rhombohedral Ga$_{3}$InTe$_{2}$Se$_{2}$ (space group #160), neutral Va$_\text{In}$ defect, calculated in a cell of 32 atoms
functional: r2SCAN+D3(BJ)-ATM
remark: doubtful: the moment doesn't fit the electron count, so bands are partly filled on this k-mesh
total magnetic moment per cell: 0.704 Bohr magnetons
maximum atom-resolved spin moment: 0.148 Bohr magnetons

cubic Fe$_{2}$Nb (space group #227), Cu$_\text{Fe}$ defect, substituted fraction x = 1/16
functional: HSEsol
remark: doubtful
total magnetic moment per cell: 36.16 Bohr magnetons

2H-tungsten disulfide, Mn$_\text{W}$ defect, substituted fraction x = 1/8
functional: LDA
total magnetic moment per cell: 1 Bohr magnetons
maximum atom-resolved spin moment: 1.030 Bohr magnetons

monoclinic MnCaGe$_{2}$O$_{7}$ (space group #5), Pb$_\text{Ge}$ defect, substituted fraction x = 1/6
functional: optB86b-vdW+U
total magnetic moment per cell: 9.001 Bohr magnetons
maximum atom-resolved spin moment: 3.007 Bohr magnetons

Sr2CoTeO6 (space group P21/c), Fe substituting for Co, 1 in 4
functional: r2SCAN+rVV10
total magnetic moment per cell: 13 Bohr magnetons
maximum atom-resolved spin moment: 3.566 Bohr magnetons

1T-tin disulfide, W$_\text{Sn}$ defect, substituted fraction x = 1/9
functional: r²SCAN
total magnetic moment per cell: 2 Bohr magnetons
maximum atom-resolved spin moment: 1.404 Bohr magnetons

triclinic BiNbO$_{4}$ (bismuth niobate) (space group #2), Ru$_\text{Nb}$ defect (site 1 of 2), substituted fraction x = 1/4
functional: LDA
total magnetic moment per cell: 3 Bohr magnetons
maximum atom-resolved spin moment: 1.641 Bohr magnetons

chalcopyrite magnesium silicon arsenide (space group #122), Mn$_\text{Mg}$ defect, substituted fraction x = 1/10
functional: WC
total magnetic moment per cell: 5 Bohr magnetons
maximum atom-resolved spin moment: 4.304 Bohr magnetons

monoclinic AlCaSiO$_{4}$F (space group #15), Ge$_\text{Al}$ defect, substituted fraction x = 1/6
functional: Hartree-Fock
total magnetic moment per cell: 1 Bohr magnetons
maximum atom-resolved spin moment: 0.382 Bohr magnetons

chalcopyrite copper aluminum disulfide (space group #122), Pt$_\text{Al}$ defect, substituted fraction x = 1/8
functional: revM06
remark: doubtful
total magnetic moment per cell: 1 Bohr magnetons

Mo2VSe5Te, Nb substituting for Mo (next to 4 Se and 2 Te) in a sheet, 1 in 6
functional: r²SCAN
total magnetic moment per cell: 2.024 Bohr magnetons
maximum atom-resolved spin moment: 0.977 Bohr magnetons

monoclinic AuO (space group #14), N$_\text{O}$ defect, substituted fraction x = 1/16
functional: LDA
remark: doubtful: the moment doesn't fit the electron count, so bands are partly filled on this k-mesh
total magnetic moment per cell: 0.891 Bohr magnetons
maximum atom-resolved spin moment: 0.245 Bohr magnetons

CoPdZnO4 (space group Imma), Cd substituting for Zn, 1 in 4
functional: HSE06
total magnetic moment per cell: 0.000 Bohr magnetons
maximum atom-resolved spin moment: 0.578 Bohr magnetons

hexagonal TiSiO$_{4}$ (titanium orthosilicate) (space group #186), neutral Cu$_\text{i}$ defect, calculated in a cell of 36 atoms
functional: mBEEF
total magnetic moment per cell: 1 Bohr magnetons
maximum atom-resolved spin moment: 0.308 Bohr magnetons

orthorhombic InSc$_{5}$N$_{6}$ (space group #47), neutral Va$_\text{Sc}$ defect (site 2 of 3), calculated in a cell of 48 atoms
functional: SCAN+rVV10
remark: doubtful: the moment doesn't fit the electron count, so bands are partly filled on this k-mesh
total magnetic moment per cell: 2.366 Bohr magnetons
maximum atom-resolved spin moment: 0.254 Bohr magnetons

monoclinic ordered Hf$_{0.25}$Zr$_{0.75}$O$_{2}$ (space group #8), neutral Va$_\text{Zr}$ defect (site 3 of 3), calculated in a cell of 36 atoms
functional: GAM
total magnetic moment per cell: 1.992 Bohr magnetons
maximum atom-resolved spin moment: 0.624 Bohr magnetons

lithium niobate-type zinc metagermanate, Cu$_\text{Zn}$ defect, substituted fraction x = 1/8
functional: PBEsol
total magnetic moment per cell: 0.998 Bohr magnetons
maximum atom-resolved spin moment: 0.615 Bohr magnetons

hexagonal zinc telluride (space group #186), Cr$_\text{Zn}$ defect, substituted fraction x = 1/18
functional: PBEsol
total magnetic moment per cell: 4 Bohr magnetons
maximum atom-resolved spin moment: 3.613 Bohr magnetons

cubic NbCrBa$_{2}$O$_{6}$ (space group #225), neutral Va$_\text{O}$ defect, calculated in a cell of 40 atoms
functional: TM
remark: not the ground state
total magnetic moment per cell: 12 Bohr magnetons
maximum atom-resolved spin moment: 3.076 Bohr magnetons

monoclinic Ge$_{9}$Si$_{5}$ (space group #8), neutral Va$_\text{Si}$ defect (site 4 of 5), calculated in a cell of 42 atoms
functional: LDA
remark: doubtful
total magnetic moment per cell: 0.001 Bohr magnetons

GeSb4Se7 (space group P-3m1), Cl substituting for Se (site 3 of 4), 1 in 28
functional: rVV10
remark: doubtful
total magnetic moment per cell: 0.225 Bohr magnetons
maximum atom-resolved spin moment: 0.013 Bohr magnetons

orthorhombic SeS (selenium monosulfide) (space group #19), Cl$_\text{S}$ defect (site 2 of 2), substituted fraction x = 1/16
functional: rVV10
total magnetic moment per cell: 1 Bohr magnetons
maximum atom-resolved spin moment: 0.289 Bohr magnetons

Th2N2Se (space group P-3m1), Sb substituting for Se, 1 in 6
functional: r²SCAN
total magnetic moment per cell: 1 Bohr magnetons

epsilon-Al$_{8}$Fe$_{5}$, Mo$_\text{Al}$ defect (12-fold site), substituted fraction x = 1/16
functional: r²SCAN
remark: doubtful
total magnetic moment per cell: 19.78 Bohr magnetons

CuAl2O4 (space group I41/amd), Au substituting for Cu, 1 in 4
functional: HSEsol
total magnetic moment per cell: 4 Bohr magnetons
maximum atom-resolved spin moment: 0.829 Bohr magnetons

hexagonal Sr$_{7}$H$_{12}$Br$_{2}$ (space group #174), neutral Va$_\text{H}$ defect (14-fold site), calculated in a cell of 63 atoms
functional: HLE17
total magnetic moment per cell: 1 Bohr magnetons
maximum atom-resolved spin moment: 0.045 Bohr magnetons

orthorhombic Mg$_{2}$C$_{3}$ (magnesium sesquicarbide) (space group #58), Li$_\text{Mg}$ defect, substituted fraction x = 1/16
functional: PBEsol
remark: doubtful: the moment doesn't fit the electron count, so bands are partly filled on this k-mesh
total magnetic moment per cell: 0.632 Bohr magnetons
maximum atom-resolved spin moment: 0.031 Bohr magnetons

monoclinic FeRb$_{2}$I$_{4}$ (space group #4), neutral Va$_\text{I}$ defect (site 3 of 4), calculated in a cell of 28 atoms
functional: PBEsol0
total magnetic moment per cell: 15 Bohr magnetons
maximum atom-resolved spin moment: 3.568 Bohr magnetons

InGaZnO4 (space group R3m), Ir substituting for Ga, 1 in 4
functional: optB88-vdW
total magnetic moment per cell: 2.031 Bohr magnetons

trigonal Al$_{4}$Ga$_{4}$TeSe$_{7}$ (space group #156), Hg$_\text{Ga}$ defect (site 2 of 4), substituted fraction x = 1/16
functional: rVV10
remark: doubtful: the moment doesn't fit the electron count, so bands are partly filled on this k-mesh
total magnetic moment per cell: 0.715 Bohr magnetons
maximum atom-resolved spin moment: 0.044 Bohr magnetons

Hf3Zr2VN6 (space group P4mm), neutral Hf vacancy (site 3 of 3), 48-atom cell
functional: HSE06
remark: not the ground state; doubtful
total magnetic moment per cell: 9.075 Bohr magnetons

triclinic V$_{2}$Gd$_{2}$O$_{7}$ (space group #2), neutral Va$_\text{V}$ defect (4-fold site), calculated in a cell of 44 atoms
functional: r²SCAN
remark: not the ground state
total magnetic moment per cell: 59 Bohr magnetons
maximum atom-resolved spin moment: 6.759 Bohr magnetons